Q: What does a mean-field microkinetic model on r2SCAN+rVV10//rev-vdW-DF2 (worse than guessing on published processes) give for the Mo(PhMe)2/CH3CH2OH thermal ALD process for Mo on Mo(110) (doses: 10 Pa for 2 s then 100 Pa for 10 s, with 5 s purges) (remark: this model missed its lab check; the model has no sink for the precursor's carbon, so any that stays limits growth; no growth of Mo, with solid MoC favoured; that may be false, as this functional puts deposition too far uphill)?
A: The net Mo growth per cycle (100 °C) is 0.00 atoms/nm².